Calculated properties

r2SCAN predicts that CaInSn (space group P2₁/c) has an electron occupation of the 5p subshell per tin atom of 3.3 and a centroid of the occupied Sn 5p PDOS (EF = 0) of -2.42 eV. r²SCAN+rVV10 gives Th₄GeAsS₂ (space group P2/m) an electron occupation of the 4p subshell per germanium atom of 2.9, a centroid of the occupied Ge 4p PDOS (EF = 0) of -2.05 eV, an electron occupation of the 4s subshell per arsenic atom of 1.4, a centroid of the occupied As 4s PDOS (EF = 0) of -11.09 eV, an electron occupation of the 4p subshell per arsenic atom of 3.6 and a centroid of the occupied As 4p PDOS (EF = 0) of -3.21 eV. r2SCAN predicts that Ba3Cu4As4 (space group C2/m) has an electron occupation of the 5p subshell per barium atom of 6.0, a centroid of the occupied Ba 5p PDOS (EF = 0) of -14.07 eV, an electron occupation of the 3d subshell per copper atom of 9.8, a centroid of the occupied Cu 3d PDOS (EF = 0) of -3.31 eV, an electron occupation of the 4s subshell per arsenic atom of 1.7 and a centroid of the occupied As 4s PDOS (EF = 0) of -11.29 eV. r2SCAN predicts that MgMn4GaC2 (space group P-6m2) has an electron occupation of the 2p subshell per carbon atom of 3.4 and a centroid of the occupied C 2p PDOS (EF = 0) of -5.30 eV. r²SCAN+U predicts that MnSnVF₆ (space group P3̄1c) has an electron occupation of the 3d subshell per vanadium atom of 3.4, a mean energy of the filled vanadium 3d states measured from the valence band edge of -0.76 eV, an electron occupation of the 2p subshell per fluorine atom of 5.7 and a mean energy of the filled fluorine 2p states measured from the valence band edge of -6.37 eV. r2SCAN predicts that Ba4Zn3Ga5 (space group P-6m2) has an electron occupation of the 5p subshell per barium atom of 6.0, a centroid of the occupied Ba 5p PDOS (EF = 0) of -13.75 eV, an electron occupation of the 3d subshell per zinc atom of 10, a centroid of the occupied Zn 3d PDOS (EF = 0) of -7.18 eV, an electron occupation of the 4s subshell per gallium atom of 1.5 and a centroid of the occupied Ga 4s PDOS (EF = 0) of -5.96 eV. r2SCAN predicts that ScCu₄P₂ (space group R3̄m) has an electron occupation of the 3d subshell per scandium atom of 2.0, a centroid of the occupied Sc 3d PDOS (EF = 0) of -3.06 eV, an electron occupation of the 3d subshell per copper atom of 9.7, a centroid of the occupied Cu 3d PDOS (EF = 0) of -3.87 eV, an electron occupation of the 3p subshell per phosphorus atom of 4.2 and a centroid of the occupied P 3p PDOS (EF = 0) of -4.85 eV. r²SCAN+rVV10 gives Y₅Te₂ (space group C2/c) an electron occupation of the 4d subshell per yttrium atom of 2.1, a centroid of the occupied Y 4d PDOS (EF = 0) of -1.43 eV, an electron occupation of the 5s subshell per tellurium atom of 1.6, a centroid of the occupied Te 5s PDOS (EF = 0) of -12.65 eV, an electron occupation of the 5p subshell per tellurium atom of 4.4 and a centroid of the occupied Te 5p PDOS (EF = 0) of -4.46 eV. r2SCAN predicts that Hf₂ZrRhAu₂Al₃ (space group Amm2) has an electron occupation of the 5d subshell per gold atom of 9.4, a centroid of the occupied Au 5d PDOS (EF = 0) of -5.77 eV, an electron occupation of the 3p subshell per aluminum atom of 2.5 and a centroid of the occupied Al 3p PDOS (EF = 0) of -3.20 eV. r²SCAN+rVV10 predicts that C₃H₂N₂O₃ (space group P2₁/c) has an electron occupation of the 2p subshell per nitrogen atom of 3.9 and a mean energy of the filled nitrogen 2p states measured from the valence band edge of -5.74 eV. r²SCAN+rVV10 gives LuOI (space group P4/nmm) an electron occupation of the 5p subshell per iodine atom of 5.3 and a mean energy of the filled iodine 5p states measured from the valence band edge of -1.68 eV. r2SCAN gives Y₂Pt₃AuSi₄ (space group P4̄m2) an electron occupation of the 4d subshell per yttrium atom of 2.2, a centroid of the occupied Y 4d PDOS (EF = 0) of -2.84 eV, an electron occupation of the 5d subshell per platinum atom of 9.0, a centroid of the occupied Pt 5d PDOS (EF = 0) of -4.60 eV, an electron occupation of the 5d subshell per gold atom of 9.5 and a centroid of the occupied Au 5d PDOS (EF = 0) of -5.83 eV.